* RbFeF6 (R-3m), on the lattice of RbRuF6: RS-DDH net spin moment 0.38 μB per atom
* ordered Mg0.5Hg0.5MnTe2 (Pm): rSCAN (remark: not the ground state) net spin moment 1.25 μB per atom
* Cr2O3 (R-3c): GGA-PBEsol (remark: not the ground state) net spin moment 1.20 μB per atom
* C38-type MnAlGe: DFT-LDA net spin moment 0.64 μB per atom [expt.: saturation moment per atom 0.567 μB (Cu2Sb type)]
* Fe5Pb (P-3m1): optB88-vdW net spin moment 1.93 μB per atom
* SrMoF6 (C2/m), +0.75% biaxial strain in the (100) plane: HSE net spin moment 0.25 μB per atom
* BaEu4Y (P4/mmm), on the lattice of BaEu4Ca: GGA-PBEsol net spin moment 5.01 μB per atom
* SrRuFeGe2 (F222): HSE net spin moment 0.54 μB per atom